Calculated properties

* Li2Ni3AsO8 (R-3): r2SCAN+U m* of holes parallel to the (001) plane 2.4 mₑ, c-axis hole mass mh,c 1.7 mₑ
* Ag3FeSc4 (P4/mmm): DFT-r2SCAN mean Bader atomic volume of scandium 12.0 Å3, mean Bader atomic volume of iron 23.4 Å3, mean Bader atomic volume of silver 27.0 Å3
* Al3Ru4Cr (P4/mmm): DFT-r2SCAN Cr 3d partial density of states at the Fermi level per eV per Cr atom 0.67, Ru 4d partial density of states at the Fermi level per eV per Ru atom 0.84, Al 3p partial density of states at the Fermi level per eV per Al atom 0.15
* Zr5P2Se4 (R-3m): r2SCAN+rVV10 L* (CIELAB colour) 77, CIELAB red-green coordinate a* -2, CIE b* 13, C* (CIELAB color) 13